Calculated properties

interstitial-type O defect near the interface of a monoclinic HfO₂(001) layer on non-crystalline SiO₂ (2.2 Å into the monoclinic HfO2 from interface 1, bonded to 2 Hf + 1 O at charge +2, bonded to 2 Hf + 1 Si at charge -2) was studied in HISS (remark: one site in one model; the defect moves or rebonds away from this site; not converged with the cell's size; its depth differs with its charge; the same calculation in HSE06 missed its lab check), where its effective electron correlation energy, U_eff, of the defect in charge state +1 equals 0.94 eV, its effective electron correlation energy, U_eff, of the defect in charge state 0 equals 0.54 eV and its effective electron correlation energy, U_eff, of the defect in charge state -1 equals -0.99 eV.
Within HISS, a Si vacancy near the interface of Al2O3 on Si(001) (3.0 Å into the Si from interface 2, the lower (001) face of Si against Al2O3, at a site bonded to 4 Si) (remark: one site in one model; includes a wider rearrangement of the stack; not converged with the cell's size; the same calculation in HSE06 missed its lab check) is found to have an effective electron correlation energy, U_eff, of the defect in charge state -2 of 0.46 eV.
N_O near the a-HfO₂/a-InGaZn₄O₇ interface (a-InGaZn₄O₇ side, 1.9 Å from interface 2, local coordination 1 Ga + 1 In + 2 Zn) was studied in r2SCAN (remark: one site in one model; a nearby site is lower; a lower state of another sort isn't counted; includes a wider rearrangement of the stack; not converged with the cell's size; the same calculation in HSE06 missed its lab check), where its effective electron correlation energy, U_eff, of the defect in charge state +4 equals -0.21 eV and its effective electron correlation energy, U_eff, of the defect in charge state +3 equals 1.22 eV.
a near-interface V_Ga at SiO₂/GaN(11̄00) (GaN side of interface 2, depth 6.2 Å, 4 N first neighbours) was studied in HISS (remark: one site in one model; the defect moves or rebonds away from this site; a broken-symmetry spin state; the same calculation in HSE06 missed its lab check), where its effective electron correlation energy, U_eff, of the defect in charge state +2 equals -0.38 eV and its effective electron correlation energy, U_eff, of the defect in charge state +1 equals 0.74 eV.
N_O near the a-SiO₂/a-InGaZnO₄ interface (a-SiO₂ side, 0.3 Å from interface 1, local coordination 1 In + 1 Si + 1 Zn) was studied in r2SCAN (remark: one site in one model; includes a wider rearrangement of the stack; not converged with the cell's size; the same calculation in HSE06 missed its lab check), where its effective electron correlation energy, U_eff, of the defect in charge state +2 equals -0.64 eV, its effective electron correlation energy, U_eff, of the defect in charge state +1 equals 0.54 eV and its effective electron correlation energy, U_eff, of the defect in charge state 0 equals 0.31 eV.
interstitial Ga near the interface of amorphous Al2O3 on amorphous InGaZn4O7 (4.7 Å into the amorphous Al2O3 from interface 1, bonded to 5 O at charge +3, bonded to 1 Al + 2 O at charge +1) was studied in TASK (remark: one site in one model; not converged with the cell's size; the same calculation in HSE06 missed its lab check), where its effective electron correlation energy, U_eff, of the defect in charge state +2 equals -0.90 eV.
oxygen interstitial close to the amorphous HfO₂/amorphous In₂O₃ interface (1.7 Å into the amorphous HfO2 from interface 2, bonded to 2 In + 1 O at charge +2, bonded to 2 Hf + 1 In at charge -2) was studied in r2SCAN (remark: one site in one model; the defect moves or rebonds away from this site; not converged with the cell's size; its depth differs with its charge; the same calculation in HSE06 missed its lab check), where its effective electron correlation energy, U_eff, of the defect in charge state 0 equals 1.04 eV.
Within r2SCAN, C on Si's site near the interface of SiO2 on the polar faces of 4H-SiC (model 3) (3.2 Å into the 4H-SiC from interface 1, the Si face, (0001), of 4H-SiC against SiO2, at a site bonded to 4 C) (remark: one site in one model; the same calculation in HSE06 missed its lab check) is found to have an effective electron correlation energy, U_eff, of the defect in charge state 0 of 2.51 eV.
interstitial H near the interface of SiO2 on relaxed Si0.5Ge0.5(001) (0.3 Å from interface 1 inside Si₀.₅Ge₀.₅, charge-dependent bonding: 2 Si at +1, 1 Si at -1) was studied in TASK (remark: one site in one model; the same calculation in HSE06 missed its lab check), where its effective electron correlation energy, U_eff, of the defect in charge state 0 equals -0.44 eV.
Within r2SCAN, Ga-on-As substitution close to the Al₂O₃/In₀.₅Ga₀.₅As(001) interface, In₀.₅Ga₀.₅As cation-terminated (at a depth of 0.7 Å in In₀.₅Ga₀.₅As from interface 2 with Al₂O₃, bottom In₀.₅Ga₀.₅As(001) face with cation termination, site with bonds to 2 Ga and 2 In) (remark: one site in one model; includes a wider rearrangement of the stack; the defect moves or rebonds away from this site; not converged with the cell's size; the same calculation in HSE06 missed its lab check) is found to have an effective electron correlation energy, U_eff, of the defect in charge state +1 of -0.25 eV.
Within HSE06, Zn on Al's site near the interface of amorphous Al2O3 on amorphous InGa3Zn2O8 (2.0 Å into the amorphous Al2O3 from interface 2, at a site bonded to 4 O) (remark: one site in one model; involves a charge at which the stack's own anions bond to each other; not converged with the cell's size; this method missed its lab check) is found to have an effective electron correlation energy, U_eff, of the defect in charge state 0 of -0.10 eV.
Within r2SCAN, gallium vacancy near the heterointerface of pseudomorphic Al₀.₅Ga₀.₅N grown on GaN(0001) (3.6 Å deep in GaN from interface 1, the Ga-polar (0001) face of GaN in contact with Al₀.₅Ga₀.₅N, 4-fold N coordinated) (remark: one site in one model; a broken-symmetry spin state; the same calculation in HSE06 missed its lab check) is found to have an effective electron correlation energy, U_eff, of the defect in charge state 0 of 0.88 eV.
an O-vacancy defect near the SiO₂/Si(001) interface, structure 3 (d = 5.6 Å from interface 1 into a-SiO₂, local coordination 2 × Si) was studied in r2SCAN (remark: one site in one model; includes a wider rearrangement of the stack; not converged with the cell's size; the same calculation in HSE06 missed its lab check), where its effective electron correlation energy, U_eff, of the defect in charge state +1 equals -2.84 eV.
Within DD-PBE0, an interstitial O2 molecule in amorphous Ga-Zn oxide (Ga:Zn = 1:2) (at a site beside a void where it rests at charge 0 as a triplet O2 molecule, with O bonded to no metal, and O bonded to Zn at 2.49 Å) (remark: a learned potential made the glass; not checked against measurements, and a related check on crystals missed; one site in one model) is found to have an effective electron–electron correlation energy U of 0.11 eV.
Within DD-PBE0, the molecular O₂ interstitial defect in amorphous GaZnO (Ga/Zn = 5/1) (averaged over sites bordering voids) (remark: a learned potential made the glass; not checked against measurements, and a related check on crystals missed) is found to have an effective electron–electron correlation energy U of 0.25 eV.
a vacant O site near the amorphous HfO₂/monolayer WS₂ interface (d = 6.1 Å from interface 2 into a-HfO₂, local coordination 3 × Hf) was studied in r2SCAN+rVV10 (remark: one site in one model; a nearby site is lower; a lower state of another sort isn't counted; not converged with the cell's size; a lower structure may be missing; the same calculation in HSE06 missed its lab check), where its effective electron correlation energy, U_eff, of the defect in charge state +1 equals -0.53 eV.